DFT results

formula  system  theory  remark  result
the reaction RhCp(CO)* → Rh(Cp)* + CO* on Rh(100)  -  r2SCAN+rVV10//rev-vdW-DF2  this method puts whole depositions too far uphill; a ligand is bound by another atom than usual; an adsorbate's ring lies on the surface, and has nearly left its metal  ΔE of reaction with adsorbates at infinite separation 0.18 eV
gas-phase abstraction Ir(cod)Cp + CH3 → Ir(cyclo[CH2CH2CHCHCH2CHCHCH])Cp + CH4  cod: 1,5-cyclooctadiene  ωB97X-D3(BJ)  -  ΔSr(T = 298 K, P = 1 bar) 3.0 J/(mol K); zero-point vibrational energy contribution to the heat of reaction 1.6 kJ mol⁻¹
CH3 adsorbed on the mixed aluminum/rhodium-terminated (110) face of RhAl already covered with 8.9 carbon atoms per square nanometer  1.01 nm² of surface per periodic cell  rev-vdW-DF2  the surface itself rearranges; the layer rearranges into a lower form than its reference; the layer has a lower arrangement that the search missed; may include a further rebuilding of the surface; the layer is metastable  Bader net charge Q_ads -0.69 e; ΔΦ_ads 0.11 eV; highest harmonic vibrational frequency of the adsorbate 3017 cm-1
a-HfO2 surface at a coverage of 6.7 OH/nm²  band of the Hf-Cl stretch of Cl bonded to Hf (the lower in wavenumber of 2 such; one mode per cell) at the reacting site after the step O-HfCl3* + H2O → O-HfCl2(OH)* + HCl (earlier: HfCl4 binds at O-H and loses Cl as HCl), cell covering 1.2 square nanometres  rev-vdW-DF2  one small patch, and a learned potential made the glass; the product may have lower forms  d_avg of the bonds involved in the stretching mode 2.435 Å
SiH3 adsorbed on Si-terminated tetragonal MoSi2(112) precovered with 4.8 Cl per nm²  1.24 nm² cell  rev-vdW-DF2  the surface itself rearranges; the layer rearranges into a higher form than its reference, and a lower one may exist  shortest adsorbate-surface Si-Si bond length 2.36 Å; longest Si-H bond length in the adsorbate 1.50 Å
cubic zinc sulphide  Pd_Zn defect, each chemical potential set to the energy per atom of the pure element  rev-vdW-DF2 with HSE06 band edges  not checked against measurements  energy of defect formation with the Fermi level at the gap centre 2.76 eV; most stable charge state with the Fermi level at midgap 0.00 e
β-Si3N4(0001) with 6.0 OH and 6.0 NH per nm²  band of the bend of NH bonded to two Si (the higher in wavenumber of 2 such; one mode per cell) at the reacting site before the step O-H* + Hf(NMe2)4 → O-Hf(NMe2)3* + HNMe2, 1.5 nm² cell  rev-vdW-DF2  such values missed their lab check in r2SCAN+rVV10  harmonic vibrational wavenumber ν̃ 1168 cm-1
c-silicon  (N_Si–C_i) defect complex, M_tot = 1 μ_B at q = 0, M_tot = 0 μ_B at q = -1  DD-r2SCAN  such barriers missed their lab check, and real ones can be far lower  classical barrier for electron capture at charge state 0 (configuration-coordinate diagram) 0.00 eV; ΔEb for e⁻ capture (Marcus), initial charge state 0 0.00 eV; Marcus barrier for hole capture in charge state -1 1.05 eV
uncovered (110) face of tungsten  band of the antisymmetric Si-C stretch of CH3 bonded to Si and W (one mode per cell) at the reacting site after the step SiMe3(NMe2) → SiMe3* + NMe2*, cell covering 1.1 square nanometres  r2SCAN+rVV10  such values missed their lab check in r2SCAN+rVV10; the product may have lower forms  harmonic vibrational wavenumber ν̃ 647 cm-1
an O vacancy near the interface of La-doped HfO2/SiO2 on Si(001)  0.3 Å into the amorphous SiO2 from interface 3, the second interface of SiO2 with HfO2, total charge 0, reaction: the O vacancy + H2 → 2 H on its cations  r2SCAN+rVV10  one path at one site in one model; not checked against measurements  ΔEIS vs. neutral site + H2(g) -0.08 eV; transition-state energy, ETS, with the bare neutral site and H2 in the gas phase as the energy zero 0.05 eV; EFS relative to neutral site + H2(g) -1.18 eV
luzonite-type Ga3AlAs4  S_As defect, ordered alloy, chemical potentials referenced to the elemental phases  r2SCAN with HSE06 band edges  not checked against measurements  energy of defect formation with the Fermi level at the gap centre -0.22 eV; most stable charge state with the Fermi level at midgap 1 e
β-gallium(III) oxide  (Be_Ga–S_O) defect complex, charge 0, spin 1/2, on the Ga site with 4 O at a mean 1.84 Å and the O site with 3 Ga at a mean 1.91 Å, about Cs symmetry, nucleus: O with 3 Ga at 1.84 to 1.95 Å, 2.89 Å from the atom with the most spin, mean of 2 alike  PBEsol on HSE06 geometries  this charge is never the stable one  isotropic hyperfine parameter a for ¹⁷O -11.4 MHz; A_dip(¹⁷O) (A∥ = A_iso + 2A_dip) -8.47 MHz; e²qQ/h for ¹⁷O 4.95 MHz; Voronoi atomic spin population ρ 0.054 electrons
α-cristobalite SiO2(101) with 4.9 single silanols per nm²  adsorbed product of the step O-SbI2* + H2O → O-SbI(OH)* + HI (earlier: SbI3 binds at O-H and loses I as HI), coverage 0.61 per nm²  r2SCAN on r2SCAN+rVV10 geometries  the product may have lower forms  ΔE_vac (adsorbate-covered minus adsorbate-free surface) -0.27 eV
Rh segregated at the Σ5 (310)[001] symmetric tilt grain boundary in fcc Cu  areal solute density 1/0.81 nm⁻²  r2SCAN  not checked against measurements  surface segregation energy from a substitutional site in bulk Cu, solute left at its as-cleaved site (negative if bound) 0.45 eV
Hf0.5Zr0.5O2(001) thin-film capacitor (monoclinic P21/c phase, Pt(110) electrodes, short-circuited)  8 cation planes thick, ordered alloy, clamped to the polar phase's lattice, twofold axis a along the polar phase's long axis, fcc Pt strained to fit the film, abrupt single-domain model  RPBE on r2SCAN+rVV10 geometries  not checked against measurements; the electrode is strained by up to 5.7%; an electrode reconstructed; an electrode reconstructed in the reference capacitor  change in the capacitor's total energy on going from the polar film to this phase -86 meV per formula unit; interface-and-field contribution to the energy relative to the polar capacitor -0.12 J m⁻²
Lu-doped polar orthorhombic HfO2 (Pca2₁) with Lu on 6.25% of cation sites and charge-compensating vacancies on 1.56% of O sites  on a (111) polar-phase template at +2% epitaxial strain, in its own energetically favored orientation, one Hf30Lu2O63 quasirandom configuration  r2SCAN+rVV10  -  effective CN of Lu 6.3; mean bond length at Lu sites 2.229 Å; effective CN of Hf 6.6; mean bond length at Hf sites 2.138 Å; effective CN of O 3.4; mean bond length at O sites 2.142 Å